[optB88-vdW//rev-vdW-DF2] HI(a) + Br(a) → HBr(a) + I(a) on Mo(110) (remark: the same calculation in rev-vdW-DF2 missed its lab check): activation barrier with respect to the separately adsorbed reactants = 0.21 eV
[rev-vdW-DF2] reaction CH₃CHC(O)CHCCHC* + O* → CH₂CHC(O)CHCCHC* + OH* on the Ru(0001) surface (remark: this method missed its lab check): activation barrier with respect to the separately adsorbed reactants = 1.34 eV
[optB88-vdW//rev-vdW-DF2] reaction C₂H₅* + O* → CH₃CH* + OH* on the Ir(111) surface (remark: the same calculation in rev-vdW-DF2 missed its lab check): activation barrier with respect to the separately adsorbed reactants = 1.24 eV
[optB88-vdW//rev-vdW-DF2] reaction Rh(MeCp)* + O* → Rh* + cyclo[C(CH3)(O)CHCHCHCH]* on Rh(211) (remark: the same calculation in rev-vdW-DF2 missed its lab check; the saddle is only one stage's, and another may be higher; a much lower path may exist; DFT didn't follow the whole path): activation barrier with respect to the separately adsorbed reactants = 2.11 eV
[r2SCAN+rVV10//rev-vdW-DF2] the reaction H2O* + I* → HI* + OH* on Al/Sc-terminated Al3Sc(111) (remark: the same calculation in rev-vdW-DF2 missed its lab check): activation barrier with respect to the separately adsorbed reactants = 1.02 eV